Within PBE+D3(BJ), KBiO2 in P4mm is found to have a density of 6.617 g/cm³, a mean distance to the nearest neighbour of 2.333 Å, a lattice constant a of 4.260 Å and a mean distance from the K site to its 4 nearest neighbours of 2.643 Å.

Sc2AlGa3N6 in Cm (1.5 GPa) was studied in DFT-PBE, where its lattice constant a equals 9.424 Å, its lattice constant b equals 4.341 Å, its lattice constant c equals 6.293 Å, its density equals 5.381 g/cm³, its mean distance to the nearest neighbour equals 2.008 Å and its shortest distance from N to its first shell of neighbours equals 1.966 Å.

trigonal GST was studied in rev-vdW-DF2, where its volume equals 30 Å³/atom.

Within DFT-PBE, B1 cesium bromide (3 GPa) is found to have a mean electronic relative permittivity of 2.783. Experimentally, CsBr (Pm-3m) at ambient pressure has an electronic permittivity of 2.83 (low temperature).

Ti3NbAl2C2 in P-3m1 (P-3m1 ordering, 0% unlike pairs) was studied in DFT-PBE, where its density of states within about 0.4 eV of the Fermi level equals 0.354 states/eV per atom.

Within SCAN, InAlAs2 in R3m (8 GPa) is found to have a calculated band gap of 1.2 eV.

Within DFT-PBEsol, RuNiGeSi in Pmn21 (-3% strain along the [100] axis, no transverse cell relaxation) is found to have an energy relative to the unstrained cell of 10.47 meV/atom and a uniaxial stress, positive in tension of -8.527 GPa.

Within rigid-ion Morse (force field), BaFe2SnO6 in R3 (remark: without LO-TO splitting) is found to have a highest zone-center phonon frequency of 802 cm-1.

CoMo in P-6m2 was studied in MACE-MPA-0 (machine-learned potential), where its volume equals 13 Å³/atom.

PbSrTi2O6 in P4/mmm (at 5 GPa) was studied in DFT (r2SCAN), where its volume equals 12 Å³/atom.

Al2TaNbO8 in Cm was studied in DFT (r2SCAN) (remark: doubtful), where its hole mass (harmonic mean over directions) equals 1.311 m_e.

InGa2As3 in Imm2 (+4.5% strain along the [001] axis, no transverse cell relaxation) was studied in DFT-PBE, where its mean distance to the nearest neighbour equals 2.553 Å, its shortest distance from In to its first shell of neighbours equals 2.684 Å and its longest distance from In to its first shell of neighbours equals 2.714 Å.